Calculated properties

Li8Zn5Pb3 (P-43m)
functional: r²SCAN
magnetic moment: 0.00 μB per atom

CrO₄Rh₂ (I4₁/amd, no. 141)
functional: r²SCAN+U
mass per unit volume: 6.92 g/cm³

AuF₅Li₂ (P2₁/c, no. 14)
functional: r²SCAN
electronic contribution to the dielectric constant from r2SCAN: 2.57

CdMo₆S₈ (P1̄, no. 2)
functional: r²SCAN
mass per unit volume: 5.24 g/cm³
decomposition energy (negative if stable): 32 meV atom⁻¹
cohesive energy per atom: 4.66 eV per atom
density of states at the Fermi energy: 0.15 per eV per atom

B₃Cr₅Re (Ima2, no. 46)
functional: r²SCAN
V/N: 9.7 Å³ per atom

Ca₂I₂O₇ (C2/m, no. 12)
functional: HSE06
calculated minimum direct energy gap: 4.12 eV

O₄OsV (I4₁md, no. 109)
functional: r²SCAN
ΔH_f: -1.86 eV per atom

NiSb₂Sc₂ (Pn3̄m, no. 224)
functional: r²SCAN
ΔH_f: -0.89 eV per atom

As₂MnSr (P2₁/m, no. 11)
functional: r²SCAN
V/N: 23.4 Å³ per atom

I₅Nb₂Se (Cc, no. 9)
functional: r²SCAN+rVV10
mass per unit volume: 5.61 g/cm³
decomposition energy (negative if stable): 60 meV atom⁻¹
cohesive energy per atom: 3.59 eV per atom

Cu₃NiS₄ (P4̄3m, no. 215), ISPIN = 1
functional: r²SCAN
ΔH_f: -0.23 eV per atom

BiLuSSeTe (Pnma, no. 62)
functional: a learned potential, which relaxed it where DFT didn't
volume from machine-learning force field relaxation without DFT refinement: 26.32 Å³ per atom
ΔE_f (MLIP-only relaxation): -1.159 eV per atom
ML-predicted energy above hull at the ML-relaxed geometry: 111 meV atom⁻¹